Computed values

Within r2SCAN meta-GGA, a (001)-oriented surface of C₂GaNb₅ [Immm] is found to have a work function Φ of 4.28 eV. Within r2SCAN meta-GGA, wurtzite-derived magnesium germanium nitride is found to have a crystal density of 4.41 g/cm^3, an energy relative to competing phases of -257 meV per atom and a cohesive energy (E_coh) of 4.51 eV/atom. Measurements on it find a density of 4.41 g/cm³ (X-ray density, X-ray powder diffraction). Within r2SCAN meta-GGA, the (105) surface of KBaAg2Po4 [I4mm] is found to have a surface energy of 0.31 J m-2. A (111)-oriented surface of Ru₇W [Fm-3m] was studied in RPBE, where its H adsorption energy (RPBE) equals -0.52 eV, its DFT-RPBE CO adsorption energy equals -1.70 eV and its RPBE adsorption energy difference ΔE_H − ΔE_CO equals 1.18 eV.